- LaY5Al4 (P4/mmm), (110) surface, 5.0 Å film: HSE06 hybrid DFT (remark: doubtful: it includes the strain energy of another functional's geometry) surface energy γ 1.0 J m-2
- Au4AgSn (C2/m), (100) surface, 9.6 Å film: SevenNet-0 (machine-learned potential) surface energy γ 0.5 J m-2
- (010) CsBC2F8 surface (P2_1/m), 11.3 Å film: HSE06 hybrid DFT surface energy γ 0.1 J m-2
- (010) Mg2Pt3Pd8 surface (P-1), 11.8 Å film: PET-MAD-S 1.6 (machine-learned potential) surface energy γ 1.7 J m-2
- (11-20) ordered Hf0.5Ti0.5N surface (P6_3/mmc), 7.7 Å film: r2SCAN+SOC (remark: doubtful: it includes the strain energy of another functional's geometry) surface energy γ 2.8 J m-2
- (010) Au4InSn2 surface (Pbam), 5.2 Å film: HSE06 hybrid DFT (remark: doubtful: it includes the strain energy of another functional's geometry) surface energy γ 0.6 J m-2
- Pd3NiCu2 (P4/mmm), (110) surface, 8.3 Å film: DFT-LDA (remark: doubtful: it includes the strain energy of another functional's geometry) surface energy γ 2.0 J m-2
- AuCu4 (I4/mmm), (101) surface, 10.7 Å film: EAM (force field) surface energy γ 1.5 J m-2; vs measured: Cu0.8Au0.2 (alloy): mean surface energy = 1.16 J/m² (1123 K)
- (001) Zr2O surface (Pnnm), 9.6 Å film: HSEsol (remark: doubtful: it includes the strain energy of another functional's geometry) surface energy γ 2.0 J m-2
- (100) Au5Ag2Cu surface (I4/mmm), 6.0 Å film: r2SCAN meta-GGA surface energy γ 1.1 J m-2
- (110) Cs3Au2Br surface (P4/mmm), 8.9 Å film: vdW-DF2 (remark: doubtful: it includes the strain energy of another functional's geometry) surface energy γ 0.2 J m-2
- (10-10) Ca3ZnAl3Sn2 surface (P-62m), 12.6 Å film: DFT (PBEsol) surface energy γ 0.8 J m-2
- ZrCoGe (Pnma), (010) surface, 3.9 Å film: optPBE-vdW (remark: doubtful: it includes the strain energy of another functional's geometry) surface energy γ 2.0 J m-2
- (10-10) Ti2Al surface (P-62m), 4.3 Å film: PET-OMat-S (machine-learned potential) surface energy γ 1.6 J m-2
- ScInO (R-3m), (10-11) surface, 11.8 Å film: HSE06 hybrid DFT (remark: doubtful: it includes the strain energy of another functional's geometry) surface energy γ 0.8 J m-2
- (100) PtCu3 surface (I4/mmm), 5.6 Å film: HSE06 hybrid DFT (remark: doubtful: it includes the strain energy of another functional's geometry) surface energy γ 1.6 J m-2
- (10-10) AgAl5 surface (P-3m1), 12.4 Å film: EAM (force field) surface energy γ 1.0 J m-2
- (100) TaNb2O6 surface (P4_2/mnm), 9.8 Å film: HSE06 hybrid DFT (remark: doubtful: it includes the strain energy of another functional's geometry) surface energy γ 0.8 J m-2
- La3RhNi2Sn3 (P-62m), (10-10) surface, 6.4 Å film: HSE06 hybrid DFT (remark: doubtful: it includes the strain energy of another functional's geometry) surface energy γ 1.2 J m-2
- Rh3BSn (P4/mbm), (100) surface, 11.4 Å film: DFT (PBEsol) surface energy γ 1.9 J m-2
- (11-20) Ta2CN surface (P3m1), 8.1 Å film: DFT-LDA (remark: doubtful: it includes the strain energy of another functional's geometry) surface energy γ 2.1 J m-2
- TaRu5 (P-62m), (10-10) surface, 16.4 Å film: DFT (PBEsol) surface energy γ 3.3 J m-2
- Ti3NbC2N2 (R3m), (11-20) surface, 7.6 Å film: r2SCAN+rVV10 (remark: doubtful: it includes the strain energy of another functional's geometry) surface energy γ 3.5 J m-2
- (100) TiNi2Al5 surface (I4/mmm), 7.8 Å film: r2SCAN+rVV10 surface energy γ 2.1 J m-2